Calculated properties

crystal & space group & theory & result \\
\hline
ThMg2 & Fd-3m & DFT (r2SCAN) & crystal density 5.95 g/cc; energy relative to competing phases 4 meV per atom; cohesion energy 3.12 eV/atom; DOS(EF) 0.84 per eV per atom \\
cubic FeIr₂Zn & Fm-3m, No. 225 & DFT (r2SCAN) & largest local moment 3.37 μ_B; saturation magnetization 0.92 T; absolute value of the spin polarization at EF 51 %; energy gain of the FM state over the most stable alternative spin configuration 146 meV per magnetic atom \\